- Zr2AuC(001) (space group #63), film thickness 9.3 Å: r2SCAN+SOC electron work function 3.79 eV
- NiTa2S6, V_S (q = 0) (next to 1 Ni and 2 Ta) in a sheet, 27 atoms/cell: AM05 electron work function 5.49 eV
- Pt2AgGa2 (space group P4/mbm), (100) surface, 7.4 Å film: hybrid DFT (HSE06) electron work function 4.87 eV
- alpha-NbPt3(100), film thickness 4.6 Å: DFT (PBEsol) electron work function 5.34 eV
- MgLaNi2P2 (space group P-3m1), (11-20) surface, 5.9 Å film: N12 electron work function 3.44 eV
- ScFe4P2(100) (space group #136), film thickness 10.2 Å: DFT (r2SCAN) (remark: doubtful) electron work function 4.67 eV
- Sc3HfCu2(110) (space group #123), film thickness 9.0 Å: HSEsol+SOC electron work function 3.42 eV
- Cr2Rh3Zn (space group P4/mmm), (101) surface, 8.5 Å film: HSE12s (remark: doubtful) electron work function 3.87 eV
- Mo2AlC(11-20) (space group #160), film thickness 7.5 Å: DFT (r2SCAN) electron work function 3.96 eV
- Sc3IrGa2Al3(10-10) (space group #189), film thickness 5.7 Å: DFT (r2SCAN) electron work function 3.49 eV
- HfPdSb(010) (space group #62), film thickness 4.4 Å: DFT (PBEsol) electron work function 4.26 eV
- YGa3Al2 (space group P-3m1), (10-10) surface, 3.9 Å film: r2SCAN+SOC electron work function 4.37 eV